Within a mean-field microkinetic model on RPBE//rev-vdW-DF2 (worse than guessing on published processes), ABC-type thermal ALD of Ni2Si (A = Ni(PF3)4, B = SiHCl3, C = H2) on the Ni-terminated δ-Ni2Si(100) surface in the b < a < c cell setting (doses: 10 Pa for 2 s then 100 Pa for 10 s then 100 Pa for 10 s, with 5 s purges) (remark: this model missed its lab check; growth from the precursor alone may be false; no growth of Ni2Si; that may be false, as this functional puts deposition too far uphill) is found to have a net number of Ni atoms deposited per unit area per cycle at 100 °C of 0.00 atoms/nm², a net number of Si atoms deposited per unit area per cycle at 100 °C of 0.00 atoms/nm², a net number of Ni atoms deposited per unit area per cycle at 200 °C of 0.00 atoms/nm² and a net number of Si atoms deposited per unit area per cycle at 200 °C of 0.00 atoms/nm².
the thermal ALD cycle Ni(PF3)4 → purge → SiH2Cl2 → purge for NiSi2 on the Si-terminated (111) surface of NiSi2 (doses: 10 Pa for 2 s then 100 Pa for 10 s, with 5 s purges) was studied in a mean-field microkinetic model on optB88-vdW//rev-vdW-DF2 (worse than guessing on published processes) (remark: this model missed its lab check; no growth of NiSi2; that may be false, as this functional puts deposition too far uphill), where its net number of Ni atoms deposited per unit area per cycle at 400 °C equals 0.00 atoms/nm² and its net number of Si atoms deposited per unit area per cycle at 400 °C equals 0.00 atoms/nm².
Within a mean-field microkinetic model on RPBE//rev-vdW-DF2 (worse than guessing on published processes), thermal atomic layer deposition of NiSi on the Ni/Si-terminated NiSi(111) surface with sequential pulses of cyclopentadienylnickel nitrosyl and SiH3Cl (doses: 10 Pa for 2 s then 100 Pa for 10 s, with 5 s purges) (remark: this model missed its lab check; the model has no sink for the precursor's carbon, so any that stays limits growth; some by-products' volatility is assumed; saturation is unsure, as dense layers rebuild the surface; no growth of NiSi, with solid Si3N4 favoured; that may be false, as this functional puts deposition too far uphill) is found to have a net number of Ni atoms deposited per unit area per cycle at 100 °C of 0.00 atoms/nm², a net number of Si atoms deposited per unit area per cycle at 100 °C of 0.00 atoms/nm², a net number of Ni atoms deposited per unit area per cycle at 200 °C of 0.00 atoms/nm² and a net number of Si atoms deposited per unit area per cycle at 200 °C of 0.00 atoms/nm².